DFT results

crystal, system, functional, remark, reaction energy (each species adsorbed separately) [eV]
"transfer of one hydrogen atom from CH₃OH* to the surface, leaving CH₂OH*, on Ru(0001) initially covered with 1.9 Cp rings/nm²", 1.59 nm² cell, optB88-vdW//rev-vdW-DF2, not checked against measurements, -0.08